Calculated properties

With r2SCAN+rVV10, we obtain for the (213) surface of Cu3SnTe4 in I-42m a specific surface energy of 0.58 J/m².

With r2SCAN+rVV10, we obtain for MgAu(110) on top of MgAg(110) an interfacial work of separation of 2.20 J/m², a shortest nearest-neighbor distance across the interface of 2.76 angstrom and a work function of MgAu minus that of MgAg of 0.00783 eV.

With r2SCAN+rVV10, we obtain for SrHg(100) on top of SrO2(001) a shortest nearest-neighbor distance across the interface of 2.31 angstrom and an interface dipole potential step ΔV of 0.381 eV.

Calculations on P4/nmm SrHCl(001) on R-3m RbErS2(0001) with r2SCAN+rVV10 yield an interfacial work of separation of 0.101 J/m², a shortest nearest-neighbor distance across the interface of 3.70 angstrom and an interface dipole potential step ΔV of 0.317 eV.

Calculations on Pt(100) on top of YScO3(001), coincidence cell 4 with r2SCAN+rVV10 yield a shortest nearest-neighbor distance across the interface of 2.06 angstrom and an interface dipole potential step ΔV of 1.61 eV.

With r2SCAN meta-GGA, we obtain for the (011) surface of ZrFe6Ga6 in #71 a specific surface energy of 1.92 J/m².

With r2SCAN+rVV10, we obtain for Ti3Se4(10-10) on top of HfRu(100) an interfacial work of separation of 2.45 J/m², a shortest nearest-neighbor distance across the interface of 2.43 angstrom and a work function of Ti3Se4 minus that of HfRu of -0.233 eV.

With r2SCAN+rVV10 with HSE06 band edges, we obtain for the CaI2(0001)/Al4C3(0001) interface a valence band offset E_v(CaI2) − E_v(Al4C3) of -2.27 eV and a conduction band offset E_c(CaI2) − E_c(Al4C3) of -0.136 eV.

With r2SCAN+rVV10, we obtain for Ca2ZnN2(110) on top of Si(111) an interfacial work of separation of 2.53 J/m², a shortest nearest-neighbor distance across the interface of 1.76 angstrom and an interface dipole potential step ΔV of -1.65 eV.

With r2SCAN+rVV10, we obtain for NiAl(110) on top of La2O2S(0001), coincidence cell 2 a shortest nearest-neighbor distance across the interface of 1.86 angstrom and an interface dipole potential step ΔV of 1.93 eV.

Calculations on P63/mmc AlTi4N3(0001) on I4/mmm MoSi2(110) with r2SCAN+rVV10 yield an interfacial work of separation of 4.98 J/m², a shortest nearest-neighbor distance across the interface of 2.47 angstrom and a work function of AlTi4N3 minus that of MoSi2 of 0.728 eV.

Calculations on MgCd2ZnTe4 in I-4 with HSE06 hybrid DFT yield a calculated minimum direct band gap of 2.08 eV.

Calculations on ditellurium pentoxide in #4 with HSE06 hybrid DFT yield a calculated minimum direct band gap of 3.37 eV and a calculated E_gap with SO coupling of 3.16 eV.

With r2SCAN+rVV10, we obtain for Pm-3m Ti3AlC(100) on Pm-3m CuAu3(110), fit 4 an interfacial work of separation of 3.43 J/m², a shortest nearest-neighbor distance across the interface of 2.60 angstrom and a work function of Ti3AlC minus that of CuAu3 of -1.25 eV.

Calculations on Ru on AlP(001) with r2SCAN with HSE06 band edges (remark: this method failed a lab check: a barrier's change between two contacts on one III–V crystal; this method failed a lab check: a barrier's change between two nitrides or other such compounds on Si or Ge) yield an n-type Schottky barrier of 0.777 eV and a p-type Schottky barrier of 1.48 eV.

Calculations on TaSi2(10-10) on top of Ag2SiO3(010) with r2SCAN+rVV10 yield a shortest nearest-neighbor distance across the interface of 1.70 angstrom and an interface dipole potential step ΔV of -1.66 eV.

Calculations on Y5Ti3N8 in #166 with r2SCAN meta-GGA yield a volume of 12.4 Å3/atom.

With r2SCAN+rVV10, we obtain for Au(100) on top of Bi2O2Te(112), coincidence cell 4 a shortest nearest-neighbor distance across the interface of 2.83 angstrom and an interface dipole potential step ΔV of 1.16 eV.

Calculations on tetragonal MoO2(001) on top of ScTaO4(010) with r2SCAN+rVV10 yield a shortest nearest-neighbor distance across the interface of 2.10 angstrom and an interface dipole potential step ΔV of 0.174 eV.

Calculations on the (31-2) surface of η2-CuAl in #12 with r2SCAN meta-GGA yield a specific surface energy of 1.43 J/m².

With HSE06 with r2SCAN's spin-orbit shift, we obtain for SbI3 on MoTe2 a calculated energy gap of MoTe2 of 1.37 eV and a calculated energy gap of SbI3 of 2.42 eV.

Calculations on Pb3O4(110) on top of CaGeN2(110) with r2SCAN+rVV10 yield an interfacial work of separation of 0.691 J/m², a shortest nearest-neighbor distance across the interface of 1.94 angstrom and an interface dipole potential step ΔV of 0.287 eV.

With a dielectric-dependent hybrid with spin–orbit coupling, we obtain for NaTaO3/Ba0.5Pb0.5Hf0.25Ge0.75O3 on LaGaO3(001) a valence band offset E_v(NaTaO3) − E_v(Ba0.5Pb0.5Hf0.25Ge0.75O3) of -1.09 eV, a calculated energy gap of NaTaO3 of 4.48 eV and a calculated energy gap of Ba0.5Pb0.5Hf0.25Ge0.75O3 of 3.25 eV.

Calculations on Cd2Ge2As3P in C2 with DD-r2SCANH with spin-orbit coupling yield a calculated E_gap of 0.74 eV.